| crystal | space group | case | theory | remark | result |
|---|---|---|---|---|---|
| hexagonal Co₃Si (cobalt silicide) | P6₃/mmc, hexagonal | substitutional cadmium impurity at the cobalt site, substitution level 1/18 | PBEsol | - | near-Fermi-level density of states (DOS, window half-width ≈ 0.4 eV) 1.347 states/eV per atom |
| trigonal Nb₅MoN₆ (niobium molybdenum nitride) | P-31m, trigonal | - | PET-MAD-S 1.6 (machine-learned potential) | - | V/N 10.7 A^3/atom |
| skutterudite LaPt₄Ge₁₂ | - | neutral germanium self-interstitial, vs. pure elements, 34 atoms/cell | PBEsol | - | formation enthalpy 1.13 eV |
| orthorhombic Sr₂La₂O₅ (strontium lanthanum oxide) | Cmce, orthorhombic | (0 0 1) slab, slab thickness = 10.2 Å | HSE06 | - | calculated VBM–CBM gap 3.62 eV |
| cubic Nb₆FeSn intermetallic | Pm-3, cubic | - | PBEsol+DMFT | - | highest long-lived on-site d-electron moment in the paramagnetic (PM) phase 0.857 Bohr magnetons; max. instantaneous d moment 2.102 Bohr magnetons |
| ZrNbCN | Pmm2 | Se substituting for N (next to 4 Nb and 2 Zr), 1 in 8 | MS-B86bl | doubtful: it includes the strain energy of another functional's geometry | substitutional energy 2.74 eV |
| orthorhombic Ti₁₂C₃ON₂ | Cmm2, orthorhombic | - | MACE-MPA-0 (machine-learned potential) | - | polycrystalline shear modulus in the Voigt-Reuss-Hill approximation 103.0 GPa; Hill-averaged Young's modulus 262.5 GPa; frequency of the highest optical mode at Γ in the computed cell 600.6 cm⁻¹; Poisson's ratio (Voigt–Reuss–Hill average) 0.275; aggregate compressional wave velocity VP 8.334 km/s; shear sound speed (polycrystalline) 4.644 km/s |
| CoPt intermetallic | - | (001) film, roughly 7 Å in thickness, outermost Pt sites occupied by Ni | HSE06 | - | near-Fermi-level density of states (DOS, window half-width ≈ 0.2 eV) 0.293 states/eV per atom; degree of spin polarisation around EF -31.71 %; largest local magnetic moment (spin contribution) 2.219 Bohr magnetons |